Relaxed structures from a DFT study of an adlayer of Al(CH3) on Al/Ru-terminated RuAl(110)

They can include metastable forms and reference structures, such as a clean host or a free molecule. Learned potentials proposed many of the starting structures, and made any amorphous part.

A slab (Al33CH3Ru32), relaxed in rev-vdW-DF2 with the first 32 atoms held:
69
Lattice="10.3674 0 0 -3.4558 9.7744 0 0 0 25" pbc="T T F"
Ru 0.864 1.222 6
Al 3.456 1.222 6
Ru 6.048 1.222 6
Al 8.639 1.222 6
Al 0 3.665 6
Ru 2.592 3.665 6
Al 5.184 3.665 6
Ru 7.776 3.665 6
Ru -0.864 6.109 6
Al 1.728 6.109 6
Ru 4.32 6.109 6
Al 6.912 6.109 6
Al -1.728 8.553 6
Ru 0.864 8.553 6
Al 3.456 8.553 6
Ru 6.048 8.553 6
Al 0 0 8.116
Ru 2.592 0 8.116
Al 5.184 0 8.116
Ru 7.776 0 8.116
Ru -0.864 2.444 8.116
Al 1.728 2.444 8.116
Ru 4.32 2.444 8.116
Al 6.912 2.444 8.116
Al -1.728 4.887 8.116
Ru 0.864 4.887 8.116
Al 3.456 4.887 8.116
Ru 6.048 4.887 8.116
Ru -2.592 7.331 8.116
Al 0 7.331 8.116
Ru 2.592 7.331 8.116
Al 5.184 7.331 8.116
Ru 0.864 1.222 10.21
Al 3.456 1.222 10.218
Ru 6.048 1.221 10.21
Al 8.64 1.222 10.22
Al 0.006 3.661 10.207
Ru 2.591 3.666 10.21
Al 5.178 3.657 10.179
Ru 7.78 3.664 10.215
Ru -0.861 6.105 10.215
Al 1.728 6.109 10.22
Ru 4.317 6.113 10.215
Al -1.722 8.56 10.179
Ru 0.865 8.552 10.21
Al 3.45 8.557 10.207
Ru 6.043 8.554 10.215
Al 6.912 6.109 10.254
Al 5.148 0.025 12.343
Al 1.764 2.418 12.343
Ru -0.841 2.461 12.303
Ru 4.348 2.482 12.297
Ru 6 4.819 12.347
Ru 0.855 4.86 12.303
Al 8.618 4.903 12.311
Al 5.206 7.315 12.311
Ru -2.543 7.399 12.347
Ru 2.601 7.358 12.303
Ru -0.891 9.735 12.297
Ru 4.297 9.757 12.303
Al 10.334 0.024 12.352
Al 6.945 2.42 12.352
Al 3.422 4.91 12.351
Al 0.034 7.307 12.352
Al 6.912 6.108 14.244
C 6.922 6.102 16.205
H 6.091 5.5 16.6
H 7.867 5.674 16.576
H 6.834 7.127 16.597

A slab (Al34C2H6Ru32), relaxed in rev-vdW-DF2 with the first 32 atoms held:
74
Lattice="10.3674 0 0 -3.4558 9.7744 0 0 0 25" pbc="T T F"
Ru 0.864 1.222 6
Al 3.456 1.222 6
Ru 6.048 1.222 6
Al 8.639 1.222 6
Al 0 3.665 6
Ru 2.592 3.665 6
Al 5.184 3.665 6
Ru 7.776 3.665 6
Ru -0.864 6.109 6
Al 1.728 6.109 6
Ru 4.32 6.109 6
Al 6.912 6.109 6
Al -1.728 8.553 6
Ru 0.864 8.553 6
Al 3.456 8.553 6
Ru 6.048 8.553 6
Al 0 0 8.116
Ru 2.592 0 8.116
Al 5.184 0 8.116
Ru 7.776 0 8.116
Ru -0.864 2.444 8.116
Al 1.728 2.444 8.116
Ru 4.32 2.444 8.116
Al 6.912 2.444 8.116
Al -1.728 4.887 8.116
Ru 0.864 4.887 8.116
Al 3.456 4.887 8.116
Ru 6.048 4.887 8.116
Ru -2.592 7.331 8.116
Al 0 7.331 8.116
Ru 2.592 7.331 8.116
Al 5.184 7.331 8.116
Ru 0.87 1.218 10.207
Al 3.455 1.222 10.215
Ru 6.048 1.227 10.212
Al 8.65 1.238 10.181
Al -0.011 3.65 10.181
Ru 2.591 3.661 10.212
Al 5.184 3.666 10.215
Ru 7.77 3.67 10.207
Ru -0.868 6.107 10.212
Al 1.724 6.104 10.237
Ru 4.316 6.111 10.222
Al 6.911 6.109 10.215
Al -1.728 8.553 10.215
Ru 0.867 8.55 10.222
Al 3.459 8.558 10.237
Ru 6.052 8.555 10.212
Al 5.196 0.011 12.317
Ru 7.821 0.066 12.329
Ru -0.864 2.444 12.295
Ru 4.319 2.444 12.303
Ru 0.817 4.822 12.329
Al 3.442 4.877 12.318
Ru 6.042 4.891 12.301
Ru -2.592 7.331 12.303
Al -0.006 7.315 12.318
Al 5.189 7.347 12.318
Ru -0.86 9.771 12.301
Al 0.019 0.005 12.353
Al 1.73 2.424 12.353
Al 6.909 2.464 12.353
Al 8.619 4.883 12.353
Ru 2.591 7.331 12.435
Al 1.685 6.052 14.303
Al 3.494 8.613 14.303
C 1.498 5.797 16.241
C 3.669 8.877 16.241
H 0.88 4.915 16.462
H 4.285 9.761 16.462
H 2.482 5.657 16.715
H 1.024 6.676 16.706
H 4.141 8.002 16.715
H 2.682 9.02 16.707

A slab (Al34C2H6Ru32), relaxed in rev-vdW-DF2 with the first 32 atoms held:
74
Lattice="10.3674 0 0 -3.4558 9.7744 0 0 0 25" pbc="T T F"
Ru 0.864 1.222 6
Al 3.456 1.222 6
Ru 6.048 1.222 6
Al 8.639 1.222 6
Al 0 3.665 6
Ru 2.592 3.665 6
Al 5.184 3.665 6
Ru 7.776 3.665 6
Ru -0.864 6.109 6
Al 1.728 6.109 6
Ru 4.32 6.109 6
Al 6.912 6.109 6
Al -1.728 8.553 6
Ru 0.864 8.553 6
Al 3.456 8.553 6
Ru 6.048 8.553 6
Al 0 0 8.116
Ru 2.592 0 8.116
Al 5.184 0 8.116
Ru 7.776 0 8.116
Ru -0.864 2.444 8.116
Al 1.728 2.444 8.116
Ru 4.32 2.444 8.116
Al 6.912 2.444 8.116
Al -1.728 4.887 8.116
Ru 0.864 4.887 8.116
Al 3.456 4.887 8.116
Ru 6.048 4.887 8.116
Ru -2.592 7.331 8.116
Al 0 7.331 8.116
Ru 2.592 7.331 8.116
Al 5.184 7.331 8.116
Ru 0.861 1.217 10.22
Al 3.46 1.229 10.184
Ru 6.044 1.227 10.216
Al 8.633 1.226 10.25
Al 0.006 3.672 10.184
Ru 2.592 3.666 10.212
Al 5.178 3.669 10.209
Ru 7.77 3.667 10.216
Ru -0.858 6.107 10.216
Al 1.733 6.105 10.209
Ru 4.319 6.108 10.212
Al 6.906 6.103 10.184
Al -1.722 8.548 10.25
Ru 0.867 8.548 10.216
Al 3.452 8.545 10.184
Ru 6.051 8.558 10.22
Al 0 0 12.311
Ru 2.634 0.047 12.337
Ru 4.305 2.432 12.29
Al 6.904 2.449 12.328
Ru -0.833 2.499 12.337
Ru 0.858 4.87 12.29
Ru 6.053 4.904 12.29
Al 0.008 7.326 12.327
Ru 2.607 7.342 12.29
Ru 7.745 7.276 12.337
Ru 4.278 9.727 12.337
Al 5.184 0 12.38
Al 1.73 2.446 12.378
Al -1.728 4.887 12.379
Al 3.456 4.887 12.357
Al 5.182 7.328 12.378
Al 8.633 1.227 14.249
Al -1.719 8.547 14.249
C 8.679 1.203 16.212
C -1.758 8.57 16.212
H 8.674 0.17 16.592
H 7.797 1.722 16.619
H 9.58 1.712 16.589
H -2.54 7.899 16.598
H -0.788 8.24 16.616
H -1.954 9.587 16.585

A slab (Al34C2H6Ru32), relaxed in rev-vdW-DF2 with the first 32 atoms held:
74
Lattice="10.3674 0 0 -3.4558 9.7744 0 0 0 25" pbc="T T F"
Ru 0.864 1.222 6
Al 3.456 1.222 6
Ru 6.048 1.222 6
Al 8.639 1.222 6
Al 0 3.665 6
Ru 2.592 3.665 6
Al 5.184 3.665 6
Ru 7.776 3.665 6
Ru -0.864 6.109 6
Al 1.728 6.109 6
Ru 4.32 6.109 6
Al 6.912 6.109 6
Al -1.728 8.553 6
Ru 0.864 8.553 6
Al 3.456 8.553 6
Ru 6.048 8.553 6
Al 0 0 8.116
Ru 2.592 0 8.116
Al 5.184 0 8.116
Ru 7.776 0 8.116
Ru -0.864 2.444 8.116
Al 1.728 2.444 8.116
Ru 4.32 2.444 8.116
Al 6.912 2.444 8.116
Al -1.728 4.887 8.116
Ru 0.864 4.887 8.116
Al 3.456 4.887 8.116
Ru 6.048 4.887 8.116
Ru -2.592 7.331 8.116
Al 0 7.331 8.116
Ru 2.592 7.331 8.116
Al 5.184 7.331 8.116
Ru 0.865 1.222 10.212
Al 3.45 1.226 10.209
Ru 6.042 1.223 10.217
Al 8.645 1.228 10.184
Al 0.006 3.662 10.209
Ru 2.591 3.664 10.212
Al 5.178 3.659 10.184
Ru 7.781 3.664 10.216
Ru -0.86 6.104 10.216
Al 1.724 6.101 10.184
Ru 4.323 6.114 10.22
Al 6.918 6.105 10.249
Ru 6.045 8.548 10.22
Al -1.723 8.56 10.184
Ru 0.861 8.557 10.217
Al 3.45 8.557 10.25
Al 5.177 0.004 12.329
Ru 7.807 0.054 12.337
Ru 9.498 2.426 12.29
Ru 4.326 2.461 12.29
Ru 6.017 4.832 12.336
Al -1.72 4.882 12.327
Ru 0.879 4.898 12.29
Ru 2.551 7.283 12.337
Al 5.185 7.33 12.31
Ru -2.55 7.378 12.337
Ru -0.878 9.763 12.29
Al 0.003 0.003 12.378
Al 1.728 2.443 12.357
Al 6.912 2.443 12.379
Al 3.454 4.884 12.378
Al 0.001 7.331 12.38
Al 6.922 6.101 14.248
Al 3.453 8.555 14.249
C 6.886 6.113 16.211
C 3.512 8.519 16.211
H 6.025 5.544 16.592
H 7.804 5.653 16.609
H 6.826 7.142 16.598
H 3.592 7.485 16.58
H 2.595 8.961 16.63
H 4.373 9.093 16.588

A slab (Al34C2H6Ru32), relaxed in rev-vdW-DF2 with the first 32 atoms held:
74
Lattice="10.3674 0 0 -3.4558 9.7744 0 0 0 25" pbc="T T F"
Ru 0.864 1.222 6
Al 3.456 1.222 6
Ru 6.048 1.222 6
Al 8.639 1.222 6
Al 0 3.665 6
Ru 2.592 3.665 6
Al 5.184 3.665 6
Ru 7.776 3.665 6
Ru -0.864 6.109 6
Al 1.728 6.109 6
Ru 4.32 6.109 6
Al 6.912 6.109 6
Al -1.728 8.553 6
Ru 0.864 8.553 6
Al 3.456 8.553 6
Ru 6.048 8.553 6
Al 0 0 8.116
Ru 2.592 0 8.116
Al 5.184 0 8.116
Ru 7.776 0 8.116
Ru -0.864 2.444 8.116
Al 1.728 2.444 8.116
Ru 4.32 2.444 8.116
Al 6.912 2.444 8.116
Al -1.728 4.887 8.116
Ru 0.864 4.887 8.116
Al 3.456 4.887 8.116
Ru 6.048 4.887 8.116
Ru -2.592 7.331 8.116
Al 0 7.331 8.116
Ru 2.592 7.331 8.116
Al 5.184 7.331 8.116
Ru 0.858 1.224 10.216
Al 3.461 1.229 10.184
Ru 6.048 1.223 10.212
Al 8.634 1.226 10.209
Al -0.006 3.659 10.184
Ru 2.597 3.664 10.216
Al 5.189 3.662 10.209
Ru 7.775 3.665 10.212
Ru -0.861 6.114 10.221
Al 1.734 6.105 10.25
Ru 4.323 6.104 10.216
Al 6.907 6.102 10.184
Ru 0.86 8.548 10.221
Al -1.734 8.557 10.249
Al 3.46 8.56 10.184
Ru 6.044 8.558 10.216
Al 10.359 0.006 12.327
Ru 2.622 0.056 12.336
Ru 4.314 2.426 12.29
Ru -0.859 2.462 12.29
Ru 0.832 4.833 12.337
Al 3.463 4.882 12.328
Ru 6.062 4.899 12.29
Al -0.001 7.331 12.311
Ru 7.733 7.284 12.337
Ru 2.633 7.378 12.337
Ru 4.305 9.764 12.29
Al 5.185 0.003 12.378
Al 1.727 2.444 12.379
Al 6.911 2.444 12.357
Al 8.637 4.885 12.378
Al 5.183 7.331 12.379
Al 1.735 6.103 14.248
Al -1.739 8.561 14.248
C 1.697 6.134 16.211
C -1.708 8.537 16.21
H 2.322 5.323 16.617
H 0.671 5.991 16.583
H 2.08 7.091 16.598
H -2.112 7.59 16.6
H -0.68 8.661 16.586
H -2.317 9.363 16.61

A slab (Al36C4H12Ru32), relaxed in rev-vdW-DF2 with the first 32 atoms held:
84
Lattice="10.3674 0 0 -3.4558 9.7744 0 0 0 25" pbc="T T F"
Ru 0.864 1.222 6
Al 3.456 1.222 6
Ru 6.048 1.222 6
Al 8.639 1.222 6
Al 0 3.665 6
Ru 2.592 3.665 6
Al 5.184 3.665 6
Ru 7.776 3.665 6
Ru -0.864 6.109 6
Al 1.728 6.109 6
Ru 4.32 6.109 6
Al 6.912 6.109 6
Al -1.728 8.553 6
Ru 0.864 8.553 6
Al 3.456 8.553 6
Ru 6.048 8.553 6
Al 0 0 8.116
Ru 2.592 0 8.116
Al 5.184 0 8.116
Ru 7.776 0 8.116
Ru -0.864 2.444 8.116
Al 1.728 2.444 8.116
Ru 4.32 2.444 8.116
Al 6.912 2.444 8.116
Al -1.728 4.887 8.116
Ru 0.864 4.887 8.116
Al 3.456 4.887 8.116
Ru 6.048 4.887 8.116
Ru -2.592 7.331 8.116
Al 0 7.331 8.116
Ru 2.592 7.331 8.116
Al 5.184 7.331 8.116
Ru 0.856 1.215 10.213
Al 3.452 1.224 10.211
Ru 6.044 1.212 10.213
Al 8.636 1.224 10.229
Al 0.004 3.663 10.229
Ru 2.596 3.676 10.213
Al 5.188 3.663 10.211
Ru 7.784 3.672 10.213
Ru -0.868 6.099 10.213
Al 1.724 6.111 10.229
Ru 4.311 6.102 10.213
Al 6.908 6.112 10.211
Al -1.724 8.55 10.211
Ru 0.872 8.56 10.213
Al 3.459 8.55 10.229
Ru 6.052 8.563 10.213
Ru 2.592 0 12.294
Al 1.747 2.43 12.281
Ru 4.32 2.444 12.294
Al 6.893 2.457 12.281
Ru 6.048 4.887 12.294
Ru -2.592 7.331 12.294
Al -0.019 7.344 12.281
Al 5.202 7.318 12.281
Ru 7.776 0 12.42
Al 10.366 0.001 12.354
Ru -0.864 2.443 12.42
Al -1.726 4.886 12.354
Ru 0.864 4.887 12.42
Al 3.454 4.888 12.354
Ru 2.592 7.331 12.42
Al 1.73 9.773 12.354
Al 8.441 1.362 14.352
Al 0.2 3.524 14.352
Al 1.528 6.25 14.352
Al 3.655 8.412 14.352
C 7.978 1.69 16.245
C 0.665 3.194 16.244
C 1.063 6.578 16.245
C 4.121 8.085 16.245
H 6.95 1.347 16.443
H 1.693 3.537 16.442
H 0.034 6.236 16.44
H 5.148 8.432 16.442
H 0.626 2.114 16.46
H 8.018 2.769 16.464
H 4.085 7.006 16.463
H 1.104 7.656 16.463
H 8.643 1.179 16.958
H 0.001 3.702 16.958
H 1.726 6.067 16.958
H 3.455 8.593 16.958

A slab (Al36C4H12Ru32), relaxed in rev-vdW-DF2 with the first 32 atoms held:
84
Lattice="10.3674 0 0 -3.4558 9.7744 0 0 0 25" pbc="T T F"
Ru 0.864 1.222 6
Al 3.456 1.222 6
Ru 6.048 1.222 6
Al 8.639 1.222 6
Al 0 3.665 6
Ru 2.592 3.665 6
Al 5.184 3.665 6
Ru 7.776 3.665 6
Ru -0.864 6.109 6
Al 1.728 6.109 6
Ru 4.32 6.109 6
Al 6.912 6.109 6
Al -1.728 8.553 6
Ru 0.864 8.553 6
Al 3.456 8.553 6
Ru 6.048 8.553 6
Al 0 0 8.116
Ru 2.592 0 8.116
Al 5.184 0 8.116
Ru 7.776 0 8.116
Ru -0.864 2.444 8.116
Al 1.728 2.444 8.116
Ru 4.32 2.444 8.116
Al 6.912 2.444 8.116
Al -1.728 4.887 8.116
Ru 0.864 4.887 8.116
Al 3.456 4.887 8.116
Ru 6.048 4.887 8.116
Ru -2.592 7.331 8.116
Al 0 7.331 8.116
Ru 2.592 7.331 8.116
Al 5.184 7.331 8.116
Ru 0.864 1.217 10.211
Al 3.454 1.218 10.241
Ru 6.044 1.227 10.222
Al 8.649 1.234 10.18
Al -0.009 3.653 10.18
Ru 2.596 3.659 10.222
Al 5.186 3.669 10.241
Ru 7.776 3.67 10.211
Ru -0.864 6.104 10.211
Al 1.727 6.105 10.241
Ru 4.316 6.115 10.222
Al 6.921 6.122 10.18
Al -1.737 8.54 10.18
Ru 0.868 8.547 10.222
Al 3.458 8.556 10.241
Ru 6.048 8.557 10.211
Al 5.184 0 12.311
Ru 7.823 0.066 12.322
Ru -0.863 2.443 12.288
Al 1.725 2.416 12.337
Al 6.915 2.47 12.337
Ru 0.817 4.821 12.322
Al 3.456 4.887 12.311
Ru 6.095 4.953 12.323
Ru -2.591 7.331 12.288
Al -0.002 7.304 12.338
Al 5.187 7.357 12.337
Ru -0.911 9.708 12.323
Al 0 0 12.385
Ru 4.32 2.443 12.435
Al -1.728 4.887 12.385
Ru 2.592 7.331 12.436
Al 3.411 1.159 14.299
Al 5.23 3.727 14.299
Al 1.685 6.044 14.299
Al 3.502 8.616 14.3
C 3.257 0.892 16.242
C 5.387 3.992 16.242
C 1.519 5.769 16.24
C 3.673 8.885 16.241
H 7.488 0.126 16.468
H 1.154 4.755 16.465
H 5.909 4.933 16.472
H -0.726 9.728 16.471
H 4.249 0.861 16.721
H 2.692 1.72 16.702
H 5.958 3.166 16.699
H 4.396 4.016 16.724
H 0.797 6.487 16.665
H 4.4 8.17 16.66
H 2.48 5.918 16.757
H 2.714 8.729 16.76

A slab (Al36C4H12Ru32), relaxed in rev-vdW-DF2 with the first 32 atoms held:
84
Lattice="10.3674 0 0 -3.4558 9.7744 0 0 0 25" pbc="T T F"
Ru 0.864 1.222 6
Al 3.456 1.222 6
Ru 6.048 1.222 6
Al 8.639 1.222 6
Al 0 3.665 6
Ru 2.592 3.665 6
Al 5.184 3.665 6
Ru 7.776 3.665 6
Ru -0.864 6.109 6
Al 1.728 6.109 6
Ru 4.32 6.109 6
Al 6.912 6.109 6
Al -1.728 8.553 6
Ru 0.864 8.553 6
Al 3.456 8.553 6
Ru 6.048 8.553 6
Al 0 0 8.116
Ru 2.592 0 8.116
Al 5.184 0 8.116
Ru 7.776 0 8.116
Ru -0.864 2.444 8.116
Al 1.728 2.444 8.116
Ru 4.32 2.444 8.116
Al 6.912 2.444 8.116
Al -1.728 4.887 8.116
Ru 0.864 4.887 8.116
Al 3.456 4.887 8.116
Ru 6.048 4.887 8.116
Ru -2.592 7.331 8.116
Al 0 7.331 8.116
Ru 2.592 7.331 8.116
Al 5.184 7.331 8.116
Ru 0.856 1.227 10.22
Al 3.447 1.207 10.181
Ru 6.047 1.221 10.216
Al 8.636 1.218 10.24
Al 0.002 3.67 10.24
Ru 2.592 3.665 10.214
Al 5.182 3.661 10.24
Ru 7.775 3.665 10.232
Ru -0.863 6.11 10.216
Al 1.736 6.124 10.181
Ru 4.327 6.104 10.22
Al 6.915 6.112 10.24
Al 3.445 8.54 10.181
Al -1.717 8.566 10.181
Ru 0.864 8.553 10.202
Ru 6.048 8.553 10.214
Ru 2.584 0.005 12.29
Al 10.352 0.001 12.336
Ru 4.279 2.37 12.325
Al 6.902 2.432 12.318
Al 1.722 2.458 12.336
Al -1.719 4.899 12.317
Al 3.461 4.874 12.335
Ru 0.905 4.961 12.326
Ru 2.6 7.326 12.29
Al 5.2 7.33 12.336
Ru -2.536 7.394 12.326
Ru 4.264 9.711 12.326
Ru -0.861 2.441 12.433
Ru 6.044 4.89 12.433
Al 0.02 7.359 12.368
Al 1.708 9.747 12.368
Al 8.611 1.154 14.298
Al 5.125 3.617 14.298
Al 0.054 3.716 14.298
Al 6.941 6.177 14.298
C 8.44 0.87 16.237
C 4.928 3.35 16.237
C 0.239 3.99 16.237
C 7.118 6.464 16.236
H 4.238 2.519 16.448
H 7.599 0.197 16.463
H 0.922 4.826 16.451
H -2.373 7.091 16.46
H 9.361 0.409 16.632
H 6.224 6.982 16.621
H 0.634 3.085 16.727
H 5.897 3.114 16.705
H -0.736 4.221 16.698
H 4.535 4.258 16.721
H 8.284 1.816 16.78
H 7.217 5.517 16.789

A slab (Al36C4H12Ru32), relaxed in rev-vdW-DF2 with the first 32 atoms held:
84
Lattice="10.3674 0 0 -3.4558 9.7744 0 0 0 25" pbc="T T F"
Ru 0.864 1.222 6
Al 3.456 1.222 6
Ru 6.048 1.222 6
Al 8.639 1.222 6
Al 0 3.665 6
Ru 2.592 3.665 6
Al 5.184 3.665 6
Ru 7.776 3.665 6
Ru -0.864 6.109 6
Al 1.728 6.109 6
Ru 4.32 6.109 6
Al 6.912 6.109 6
Al -1.728 8.553 6
Ru 0.864 8.553 6
Al 3.456 8.553 6
Ru 6.048 8.553 6
Al 0 0 8.116
Ru 2.592 0 8.116
Al 5.184 0 8.116
Ru 7.776 0 8.116
Ru -0.864 2.444 8.116
Al 1.728 2.444 8.116
Ru 4.32 2.444 8.116
Al 6.912 2.444 8.116
Al -1.728 4.887 8.116
Ru 0.864 4.887 8.116
Al 3.456 4.887 8.116
Ru 6.048 4.887 8.116
Ru -2.592 7.331 8.116
Al 0 7.331 8.116
Ru 2.592 7.331 8.116
Al 5.184 7.331 8.116
Ru 0.856 1.215 10.213
Al 3.452 1.225 10.211
Ru 6.044 1.212 10.213
Al 8.636 1.224 10.229
Al 0.003 3.663 10.229
Ru 2.596 3.676 10.213
Al 5.188 3.663 10.211
Ru 7.784 3.672 10.213
Ru -0.868 6.099 10.213
Al 1.724 6.112 10.229
Ru 4.311 6.102 10.213
Al 6.908 6.112 10.211
Al -1.724 8.55 10.211
Ru 0.872 8.56 10.213
Al 3.459 8.55 10.229
Ru 6.052 8.563 10.213
Ru 2.592 0 12.294
Al 1.746 2.431 12.282
Ru 4.32 2.444 12.294
Al 6.893 2.457 12.281
Ru 6.048 4.887 12.294
Ru -2.592 7.331 12.294
Al -0.019 7.344 12.281
Al 5.203 7.317 12.281
Ru 7.776 0 12.42
Al 10.366 0.001 12.354
Ru -0.864 2.444 12.421
Al -1.726 4.886 12.354
Ru 0.864 4.888 12.42
Al 3.454 4.888 12.354
Ru 2.592 7.331 12.42
Al 1.73 9.773 12.354
Al 8.441 1.362 14.352
Al 0.198 3.526 14.353
Al 1.529 6.25 14.352
Al 3.656 8.411 14.352
C 7.976 1.688 16.245
C 0.658 3.2 16.246
C 1.065 6.582 16.244
C 4.123 8.079 16.243
H 0.691 2.116 16.44
H 7.941 2.772 16.438
H 4.158 6.994 16.432
H 1.033 7.667 16.434
H 6.979 1.277 16.469
H 1.656 3.61 16.471
H 0.067 6.174 16.468
H 5.121 8.488 16.466
H 8.688 1.246 16.958
H -0.054 3.645 16.957
H 1.775 6.14 16.958
H 3.413 8.52 16.959

A slab (Al38C6H18Ru32), relaxed in rev-vdW-DF2 with the first 32 atoms held:
94
Lattice="10.3674 0 0 -3.4558 9.7744 0 0 0 25" pbc="T T F"
Ru 0.864 1.222 6
Al 3.456 1.222 6
Ru 6.048 1.222 6
Al 8.639 1.222 6
Al 0 3.665 6
Ru 2.592 3.665 6
Al 5.184 3.665 6
Ru 7.776 3.665 6
Ru -0.864 6.109 6
Al 1.728 6.109 6
Ru 4.32 6.109 6
Al 6.912 6.109 6
Al -1.728 8.553 6
Ru 0.864 8.553 6
Al 3.456 8.553 6
Ru 6.048 8.553 6
Al 0 0 8.116
Ru 2.592 0 8.116
Al 5.184 0 8.116
Ru 7.776 0 8.116
Ru -0.864 2.444 8.116
Al 1.728 2.444 8.116
Ru 4.32 2.444 8.116
Al 6.912 2.444 8.116
Al -1.728 4.887 8.116
Ru 0.864 4.887 8.116
Al 3.456 4.887 8.116
Ru 6.048 4.887 8.116
Ru -2.592 7.331 8.116
Al 0 7.331 8.116
Ru 2.592 7.331 8.116
Al 5.184 7.331 8.116
Al 3.448 1.227 10.14
Al 3.461 8.549 10.139
Ru 0.847 1.225 10.214
Ru 6.043 1.216 10.212
Al 8.632 1.216 10.239
Al -0.007 3.67 10.244
Ru 2.583 3.68 10.214
Al 5.182 3.66 10.237
Ru 7.772 3.658 10.229
Ru -0.859 6.115 10.229
Al 1.731 6.118 10.239
Ru 4.331 6.099 10.219
Al 6.92 6.103 10.247
Ru 6.06 8.545 10.219
Al -1.723 8.556 10.237
Ru 0.868 8.559 10.212
Ru 2.645 0.102 12.301
Ru 4.241 2.36 12.301
Al 6.881 2.406 12.308
Al 1.684 2.474 12.336
Al -1.719 4.881 12.327
Al 3.454 4.895 12.307
Al 0.025 7.372 12.308
Ru 2.672 7.425 12.305
Ru 4.258 9.668 12.305
Al 6.904 9.773 12.307
Al 5.178 0.004 12.432
Ru 9.479 2.427 12.438
Ru 0.871 4.916 12.438
Ru 6.045 4.855 12.44
Ru -2.562 7.344 12.44
Al 5.237 7.293 12.372
Al 8.542 1.123 14.281
Al 5.079 3.577 14.283
Al 1.788 6.234 14.282
Al -1.679 8.681 14.283
Al 0.058 3.624 14.373
Al 6.978 6.062 14.371
C 8.223 0.784 16.196
C 4.733 3.235 16.192
C 2.001 6.648 16.196
C -1.472 9.121 16.192
H 7.339 0.138 16.317
H 2.258 0.408 16.299
H 3.821 2.626 16.299
C 0.21 3.516 16.341
C 7.118 5.963 16.342
H 2.316 7.697 16.317
H 5.564 2.67 16.646
H -0.666 8.523 16.648
H 9.084 0.266 16.651
H 0.145 2.475 16.695
H 1.165 3.933 16.697
H 7.041 4.927 16.707
H 2.776 6.009 16.652
H 8.069 6.382 16.707
H 8.059 1.712 16.765
H -0.599 4.082 16.833
H 4.605 4.163 16.771
H 1.07 6.494 16.765
H 6.304 6.538 16.816
H -2.392 8.936 16.77

A slab (Al38C6H18Ru32), relaxed in rev-vdW-DF2 with the first 32 atoms held:
94
Lattice="10.3674 0 0 -3.4558 9.7744 0 0 0 25" pbc="T T F"
Ru 0.864 1.222 6
Al 3.456 1.222 6
Ru 6.048 1.222 6
Al 8.639 1.222 6
Al 0 3.665 6
Ru 2.592 3.665 6
Al 5.184 3.665 6
Ru 7.776 3.665 6
Ru -0.864 6.109 6
Al 1.728 6.109 6
Ru 4.32 6.109 6
Al 6.912 6.109 6
Al -1.728 8.553 6
Ru 0.864 8.553 6
Al 3.456 8.553 6
Ru 6.048 8.553 6
Al 0 0 8.116
Ru 2.592 0 8.116
Al 5.184 0 8.116
Ru 7.776 0 8.116
Ru -0.864 2.444 8.116
Al 1.728 2.444 8.116
Ru 4.32 2.444 8.116
Al 6.912 2.444 8.116
Al -1.728 4.887 8.116
Ru 0.864 4.887 8.116
Al 3.456 4.887 8.116
Ru 6.048 4.887 8.116
Ru -2.592 7.331 8.116
Al 0 7.331 8.116
Ru 2.592 7.331 8.116
Al 5.184 7.331 8.116
Al 5.185 3.666 10.132
Al 3.455 8.552 10.132
Ru 0.864 1.222 10.232
Al 3.453 1.242 10.243
Ru 6.048 1.222 10.206
Al 8.643 1.202 10.243
Ru 7.788 3.647 10.218
Al 0.001 3.666 10.241
Ru 2.583 3.686 10.22
Ru -0.864 6.109 10.234
Al 1.725 6.128 10.245
Ru 4.32 6.109 10.211
Al 6.915 6.09 10.245
Ru 6.057 8.532 10.22
Al -1.729 8.552 10.241
Ru 0.852 8.57 10.218
Al 5.136 0.077 12.336
Al 6.96 2.366 12.337
Al 1.765 2.473 12.315
Ru 4.396 2.582 12.311
Ru 5.975 4.749 12.311
Al 8.616 4.852 12.321
Al 0.025 7.365 12.321
Ru 2.666 7.469 12.311
Ru 4.244 9.636 12.311
Al 6.876 9.744 12.315
Ru 2.575 0.025 12.438
Ru -0.846 2.418 12.438
Ru 0.849 4.911 12.441
Al 3.408 4.967 12.353
Ru -2.576 7.307 12.441
Al 5.232 7.25 12.353
Al 8.55 1.108 14.279
Al 3.548 1.334 14.279
Al 6.867 5.963 14.28
Al 1.774 6.254 14.28
Al 0.053 3.627 14.379
Al -1.777 8.588 14.379
C 8.235 0.785 16.196
C 3.869 1.654 16.196
C 6.677 5.549 16.197
C 1.967 6.666 16.197
H 7.432 0.041 16.317
H 4.67 2.4 16.315
H 6.352 4.503 16.319
H 2.282 7.714 16.32
C 0.169 3.53 16.35
C -1.884 8.678 16.351
H 9.137 0.395 16.695
H 4.175 0.731 16.715
H 7.936 1.707 16.72
H 2.968 2.038 16.701
H 0.137 2.489 16.707
H 1.092 3.992 16.732
H 2.742 6.026 16.652
H 5.911 6.194 16.658
H -2.805 8.216 16.736
H -1.848 9.718 16.712
H -0.68 4.057 16.817
H 7.615 5.692 16.757
H 1.034 6.511 16.761
H -1.032 8.148 16.811
